Calculated properties

Task: estimate the r2SCAN result for Cu3CoS4 (P-43m).
Answer: plasma frequency 1.71 eV, rms Fermi velocity 2.21 ×10⁵ m/s and resistivity times mean free path 39.5 ×10⁻¹⁶ Ω m²

Task: estimate the r2SCAN result for TlScIn2F6 (R-3).
Answer: mean Bader charge (Tl) 0.80 e, mean Bader charge (Sc) 2.23 e, mean Bader charge (In) 0.93 e and mean Bader charge (F) -0.82 e

Task: estimate the r2SCAN result for La6Co13Sn (I4/mcm).
Answer: magnetic moment 1.0 μB per atom

Task: estimate the r2SCAN+rVV10 result for BaSrPtAl (R3m).
Answer: permittivity at 633 nm (ε1) -7.9 and permittivity at 633 nm (ε2) 9.4

Q: What does r2SCAN give for Nb5Al3B (P63/mcm)?
A: The states at the Fermi level is 0.40 per eV per atom.

Q: What does r2SCAN give for monoclinic Ta6S?
A: The states at the Fermi level per eV per atom of its element (Ta 5d) is 0.55 and the states at the Fermi level per eV per atom of its element (S 3p) is 0.067.

Task: estimate the r2SCAN shifted to the HSE06 gap result for LaAuOSe (P4bm).
Answer: refractive index at long wavelengths 2.79, electronic permittivity 7.77, refractive index at 589 nm 3.18, birefringence at long wavelengths 0.008, birefringence at 589 nm 0.108 and onset of direct absorption at 1 per μm 2.10 eV

Q: What does r2SCAN+U give for CaCr2O(PO4)2 (Pnma)?
A: The formation energy is -2.7 eV per atom.

Task: estimate the r2SCAN result for TiV4 (P42/mnm).
Answer: states at the Fermi level per eV per atom of its element (Ti 3d) 0.98 and states at the Fermi level per eV per atom of its element (V 3d) 0.89

Q: What does r2SCAN give for La4Pd12As (Im-3m)?
A: The states at the Fermi level is 0.21 per eV per atom.

Task: estimate the r2SCAN result for BaAuAl (P213).
Answer: absorption of a small sphere in water (400 to 700 nm) 21 μm²/μm³ and absorption of a small sphere in water (700 to 1350 nm) 4.9 μm²/μm³

Q: What does r2SCAN give for Pd2HfGa (Pmmn)?
A: The colour CIELAB (L*) is 76, the colour CIELAB (a*) is 0.00, the colour CIELAB (b*) is 2 and the colour CIELAB (C*) is 2.